Computed values

BH2OH* dissociation to BHOH* + H* at the (0001) surface of ruthenium by harmonic transition-state theory on rev-vdW-DF2 (remark: this method missed its lab check on barriers) => log10 of the reaction probability per collision from the gas (300 °C) 0.0
*MoOCl4 → *MoOCl3 + *Cl on Mo(110) predosed with silicon to 10.7 atoms nm⁻², A = 1.12 nm² by harmonic transition-state theory on rev-vdW-DF2 (remark: this method missed its lab check on clean surfaces' barriers; may be too fast, as any rise to the separated fragments isn't counted) => log10 of the reaction probability per collision from the gas (300 °C) 0.0
bond-breaking step Rh(CH2CHCH2)3* → Rh(CH2CHCH2)2(CH2CHCH)* + H* on hydrogen-precovered rhodium (111), 5.1 H nm⁻², A = 1.57 nm² by harmonic transition-state theory on r2SCAN+rVV10//rev-vdW-DF2 (remark: the same calculation in rev-vdW-DF2 missed its lab check on clean surfaces' barriers; any barrier to entering the layer is left out; the slab's lower magnetic state isn't used; may be too fast, as any rise to the separated fragments isn't counted) => log10 of the reaction probability per collision from the gas (300 °C, if the layer doesn't block it) 0.0